r2SCAN predicts that a Zn atom (neighbours O at 1.97, 2.05, 2.12 and 2.15 Å; H at 1.70 Å; nearest metal Ga at 2.87 Å; 1.7 Å from the defect) at interstitial H (charge -1; as H on metal; nearest metals Zn at 1.7 Å, Ga at 1.9 Å, In at 3.0 Å, In at 3.3 Å and Zn at 3.4 Å) in amorphous InGaZnO4 (remark: such values missed their lab check; a learned potential made the glass; usually not the lowest form at this charge) has a quadrupole coupling C_Q of ⁶⁷Zn of -12.7 MHz and a field-gradient asymmetry η of 0.70.